Computed values

## MnFeS3(100) (P21/m, #11), thickness t = 11.1 Å
HSE06 results
electronic DOS in a window of about ±0.2 eV centered on the Fermi energy: 0.091 states/eV per atom
spin polarization ratio near the Fermi energy: 77.30 %
maximum site-projected spin moment: 3.645 μB

## V2O5 (Fdd2), neutral O vacancy (site 2 of 3), 28-atom cell, O-rich
r2SCAN results
defect formation enthalpy ΔH_f: 5.16 eV